{"formula": "ZrCo3B", "sg": "No. 221", "xc": "DFT (LDA)", "lowest optical phonon at the zone centre (negative if imaginary) [cm⁻¹]": 125.2}
{"formula": "Nb2Al3", "sg": "No. 83", "xc": "HISS+SOC", "volume [Å³/atom]": 16}
{"formula": "CuPt-ordered In2AsSb", "sg": "No. 160", "xc": "PET-OMAD-S (machine-learned potential)", "elastic constant C44 [GPa]": 19.54, "Poisson's ratio (Hill average)": 0.290, "Vickers hardness (empirical estimate) [GPa]": 3.311, "longitudinal speed of sound in a polycrystal [km/s]": 3.626, "transverse speed of sound in a polycrystal [km/s]": 1.972, "elastic Debye temperature [K]": 207.6}
{"formula": "Ba2GaAl", "sg": "No. 160", "xc": "DFT-PBEsol", "energy of formation [eV/atom]": -0.3}
{"formula": "SnGeAs2", "sg": "I-42d", "xc": "DFT-r2SCAN", "remark": "doubtful: it relaxed to a cell whose proportions differ from the given one's by over 8%", "lowest optical phonon at the zone centre (negative if imaginary) [cm⁻¹]": 51.08}
{"formula": "WRuCo2", "sg": "I-4m2", "xc": "DFT (LDA)", "remark": "doubtful: it includes the strain energy of another functional's geometry", "energy of formation [eV/atom]": 0.0}
{"formula": "K3F2Br", "sg": "No. 71", "case": "ε_[100] = +3%, uniaxial", "xc": "DFT-PBEsol", "volume [Å³/atom]": 25}
{"formula": "TlInCd2F4Cl2", "sg": "No. 107", "case": "at a pressure of 1 GPa", "xc": "DFT-PBEsol", "computed band gap [eV]": 1.2}